Q: What does DFT (PBEsol) give for Pd5AuAgIn5 [Cm] (-1% biaxial strain in the (100) plane)?
A: The DOS near EF (about ±0.4 eV) is 0.374 states/eV per atom, the strain energy Es is 2.673 meV per atom and the average in-plane stress (tensile positive) is -2.036 GPa.

Q: What does hybrid DFT (HSE06) give for Ba8Cu3Ag3Zn2 [P1]?
A: The DOS near EF (about ±0.4 eV) is 0.644 states/eV per atom.

Q: What does DFT (r2SCAN) give for Mo6Pt7 [No. 166] (at the lattice parameters of Ta6Pt7)?
A: The DOS near EF (about ±0.4 eV) is 0.882 states/eV per atom.

Task: estimate the hybrid DFT (HSE06) result for Hf3Co6B3Si2Ge [Fmm2].
Answer: DOS near EF (about ±0.4 eV) 0.266 states/eV per atom

Q: What does AM05 give for HfMg3Pt6Ti2 [No. 65]?
A: The DOS near EF (about ±0.4 eV) is 0.590 states/eV per atom, the spin polarization near the Fermi level is 3.01 % and the maximum site-projected spin moment is 0.399 μ_B.

Q: What does hybrid DFT (HSE06) give for HfNb2O9Pb3 [No. 164]?
A: The DOS near EF (about ±0.4 eV) is 0.214 states/eV per atom.

Q: What does HSE12s give for LaPdZn [No. 62] (uniaxially strained by +1% along [001])?
A: The DOS near EF (about ±0.4 eV) is 0.523 states/eV per atom.

Q: What does DFT (r2SCAN) give for Cs2KRuC6N6 [Fm-3m]?
A: The DOS near EF (about ±0.4 eV) is 0.277 states/eV per atom, the spin polarization near the Fermi level is -88.02 % and the maximum site-projected spin moment is 0.719 μ_B.

Task: estimate the BLYP result for Ag12Bi3Sn [No. 123].
Answer: DOS near EF (about ±0.4 eV) 0.320 states/eV per atom

Task: estimate the DFT-LDA result for Au3C6CsN6Pd [No. 149] (remark: doubtful: the average over energy may be far from the value at the Fermi level itself, and can even change the other way).
Answer: DOS near EF (about ±0.4 eV) 0.330 states/eV per atom

Task: estimate the r2SCAN+rVV10 result for Ti6TeS [Amm2] (Amm2 order with 0% unlike pairs).
Answer: DOS near EF (about ±0.4 eV) 0.809 states/eV per atom

Task: estimate the DFT (PBEsol) result for MnO8Rh2Te [No. 10].
Answer: DOS near EF (about ±0.4 eV) 0.417 states/eV per atom, spin polarization near the Fermi level 9.46 % and maximum site-projected spin moment 2.241 μ_B

Task: estimate the optPBE-vdW result for Mg5Zn [No. 51].
Answer: DOS near EF (about ±0.4 eV) 0.370 states/eV per atom

Task: estimate the DFT (PBEsol) result for Au3Fe3Mn2Pt4 [No. 10].
Answer: DOS near EF (about ±0.4 eV) 0.991 states/eV per atom, spin polarization near the Fermi level -18.33 % and maximum site-projected spin moment 3.541 μ_B

Task: estimate the hybrid DFT (HSE06) result for Mg2Cu3Si-type Co3GeMn2 (-1% (11-20) biaxial strain).
Answer: DOS near EF (about ±0.4 eV) 0.307 states/eV per atom, spin polarization near the Fermi level -14.39 %, maximum site-projected spin moment 4.168 μ_B, strain energy Es 2.157 meV per atom and average in-plane stress (tensile positive) -2.758 GPa

Q: What does LAK give for C2FeMn5 [No. 31]?
A: The DOS near EF (about ±0.4 eV) is 1.098 states/eV per atom.

Task: estimate the DFT-LDA result for NOZr4 [No. 109].
Answer: DOS near EF (about ±0.4 eV) 0.510 states/eV per atom

Q: What does GFN1-xTB (tight binding) give for HfNb2MoS8 [Imm2]?
A: The DOS near EF (about ±0.4 eV) is 0.712 states/eV per atom.

Q: What does DFT (PBEsol) give for In3Lu [No. 221] (at the lattice parameters of NpIn3)?
A: The DOS near EF (about ±0.4 eV) is 0.445 states/eV per atom, the G_VRH is 27.05 GPa, the aggregate Young's modulus Y (VRH) is 69.97 GPa, the elastic tensor component C11 is 88.73 GPa, the elastic tensor component C12 is 40.32 GPa and the elastic tensor component C44 is 29.13 GPa.

Q: What does DFT (r2SCAN) give for Co6NbTi5 [No. 65] (P = 8 GPa) (remark: doubtful: the average over energy may be far from the value at the Fermi level itself, and can even change the other way)?
A: The DOS near EF (about ±0.4 eV) is 0.654 states/eV per atom.

Task: estimate the hybrid DFT (HSE06) result for Al2HfTi2Zn2 [No. 12] (+0.75% (001) biaxial strain).
Answer: DOS near EF (about ±0.4 eV) 0.530 states/eV per atom, strain energy Es 1.285 meV per atom and average in-plane stress (tensile positive) 1.695 GPa

Q: What does DFT (PBEsol) give for ordered Hf0.75Zr0.25S2 [No. 47]?
A: The DOS near EF (about ±0.4 eV) is 0.233 states/eV per atom.

Q: What does DFT (r2SCAN) give for O8Sr2W3 [No. 12] (remark: doubtful: a missing or small moment may come from starting with too little spin, or none)?
A: The DOS near EF (about ±0.4 eV) is 0.129 states/eV per atom.

Task: estimate the DFT (r2SCAN) result for InGa3Sb3As7 [R3m] (on the lattice of InGa3Al3As7).
Answer: DOS near EF (about ±0.4 eV) 0.267 states/eV per atom